DFT results

Cd5S4Se in R3m, (11-20) surface, 6.2 Å film
functional: r2SCAN
electron affinity: 4.0 eV

Cd1 Ge1 H2 O4 in Pm, neutral missing Cd atom, 32 atoms per supercell
functional: PBEsol
avg. 1NN radial relaxation around the defect (+ outward, − inward): -0.077 Å
maximum host-atom displacement: 0.337 Å

Cd4ZnS3Se2 in Imm2
functional: optB86b-vdW
remark: doubtful: it includes the strain energy of another functional's geometry
formation energy from the elements: -0.7 eV atom⁻¹

PdPtSi2 in Pmn21, (100) surface, 3.6 Å film
functional: PBE
specific surface energy: 1.1 J m-2

ordered In0.5Ga0.5Te (11-20) in R-3m, 8.5-Å-thick slab
functional: r2SCAN
specific surface energy: 0.2 J m-2

CdHgTe2 in Cm, neutral Te vacancy (site 6 of 6), 36-atom cell
functional: r2SCANh
calculated widest band gap in the vicinity of the Fermi level: 1.231 eV
calculated highest occupied to lowest unoccupied eigenvalue gap: 1.231 eV

Na3Sc3Ag6As4P2 in P321, neutral P vacancy, 36-atom cell, from the pure elements
functional: LDA
remark: doubtful: it includes the strain energy of another functional's geometry
formation enthalpy: 3.2 eV

Cd1 Cr1 S1 Te1 (11-20) in P3m1, 5.7-Å-thick slab
functional: PBEsol
work function: 4.4 eV

tin(II) fluoride (001) in P41212, 19.3-Å-thick slab
functional: PBE0@PBE
calculated minimum direct band gap: 5.511 eV

ordered CdI1.5Cl0.5, two-dimensional crystal
functional: PBE
valence band maximum below the vacuum level: 6.5 eV

orthorhombic ZnSiN2 in Pna21
functional: HSE06@PBE
calculated electronic band gap: 5.0 eV

ordered AlP0.8As0.2 (100) in I-4, 13.1-Å-thick slab
functional: PBEsol
calculated electronic band gap: 0.4 eV

C2 N2 Ti2 V1 Zr1 in P2/m
functional: PBE
average volume per atom: 10 Å³/atom

Mg2Zn in C2/m, (001) surface, 21.3 Å film
functional: PBEsol
calculated electronic band gap: 0.0 eV

Ga1 In5 Se6, neutral missing In atom (site 4 of 5) in a sheet, 36 atoms per supercell
functional: HSE06
calculated widest band gap in the vicinity of the Fermi level: 1.784 eV
total magnetic moment per cell: 1 Bohr magnetons
maximum atom-resolved spin moment: 0.238 Bohr magnetons

Co2 Cu3 Ni2 Pd1 in Pmm2
functional: PBEsol
DOS within ~0.4 eV of EF: 1.020 states/eV per atom
spin polarization near EF: -55.36 %
maximum atom-resolved spin moment: 1.718 Bohr magnetons